vdW-DF-cx predicts that a nanosheet of beta-zirconium nitride chloride (2-layer) has a cleavage energy E_cl of 0.25 J/m2. PBE+D3(BJ) gives a nanosheet of ordered GaTe₀.₅Se₀.₅ (R3m) (3-layer) a cleavage energy E_cl of 0.34 J/m2.